According to rev-vdW-DF2, gaseous Mg(tmeda)(hfac)2 (from the crystal with space group C2/c, 2 formula units per primitive cell) has a smallest harmonic vibrational wavenumber ν̃_min of 13 cm⁻¹.